With GGA-PBE, we obtain for silver zinc tin sulfide [I-42m, No. 121] (+5.4% shear strain between [110] and [001]) a mean distance to the nearest neighbour of 2.434 Å, a shortest distance from Sn to its first shell of neighbours of 2.448 Å and a longest distance from Sn to its first shell of neighbours of 2.468 Å.